Simulation summary

WSTe, sheet, two layers, turned 180°, S over W by PBE+D3(BJ) (remark: doubtful) -> electron affinity 3.0 eV